transformation of Hf(OH)3(NHHf(OH)3) into Hf(OH)3(NH2) and HfF(OH)3 by reaction with HF under aqueous conditions, 1 M in pure H2O, no dissociation, no explicit solvent waters by LC-ωPBE-D3(BJ)/SMD//B3LYP-D4 (remark: checked against only a few measurements; the continuum hydrates HF too weakly) => Gibbs energy of reaction at 25 °C -123.5 kJ/mol
initially clean rutile SnO2(110) with 7.0 O atoms per nm² each replaced by 2 Br atoms, reaction O(surface) + 2 HBr(g) → 2 Br(surface) + H2O(g), 1.29 nm² surface cell by rev-vdW-DF2//r2SCAN+rVV10 (remark: not checked against measurements; a rebuilt layer, which a real surface needn't reach; sensitive to the slab's thickness) => mean reaction energy (from zero up to this coverage) -0.81 eV, mean reaction energy (from 4.7 per nm² up to this coverage) 0.32 eV
gaseous IrCl4, name: iridium tetrachloride by binary-encounter-Bethe (BEB) theory on G0W0 levels//ωB97X-D3(BJ) (remark: not checked against measurements) => total electron-impact ionization cross section at 12 eV 0.331 Å², total electron-impact ionization cross section at 15 eV 2.77 Å², total electron-impact ionization cross section at 20 eV 7.53 Å², total electron-impact ionization cross section at 30 eV 13.7 Å², total electron-impact ionization cross section at 50 eV 18.5 Å², total electron-impact ionization cross section at 70 eV 19.3 Å²
S-substituted BAs (F-43m, As-site dopant fraction 3.12%, dopant concentration 1.1×10²¹ cm⁻³), neutral dopants in a periodic supercell, undoped r2SCAN lattice parameters, without SOC by HSE06 on r2SCAN geometries (remark: not checked against measurements) => dopant scattering potential for electrons (rms matrix element times cell volume, between states 0.66 Å⁻¹ apart and 0.01 eV from the band edge) 7 eV Å³
4H-SiC (space group P63mc), S on C's site next to interstitial F, 4H polytype, charge 0, spin 1/2, on the hexagonal site of C, about Cs symmetry, nucleus: Si with 4 C at 1.88 to 1.92 Å, 5.79 Å from the atom with the most spin by r2SCAN on HSE06 geometries (remark: probably depends on the cell's size) => net spin on the atom (in its Voronoi cell) 0.008 electrons
Os2Al3 (space group No. 139), nitrogen-vacancy pair (N_i–v_Al), vacant Al 2a site by PBEsol + defect scattering theory (remark: not checked against measurements; spin-orbit coupling would change it; only metastable, as the same atoms are lower as a pair) => residual resistivity in the dilute limit (averaged over directions) 75.2 μΩ cm per at.%
AlCl2F–Cl bond-breaking step AlCl3F* → AlCl2F* + Cl* on Al-terminated D023-ZrAl3(110) by rev-vdW-DF2 (remark: this method puts whole depositions too far uphill) => reaction energy (each species adsorbed separately) -0.46 eV
bare (111)-oriented Cu, band of the bend of CH bonded to two C and Cu (the 8th highest in wavenumber of 8 such; one mode per cell) at the reacting site after the step RuCp2 → Ru(C5H5)* + C5H5*, cell area 0.9 nm² by rev-vdW-DF2 (remark: such values missed their lab check in r2SCAN+rVV10; the product may have lower forms) => harmonic wavenumber 679 cm-1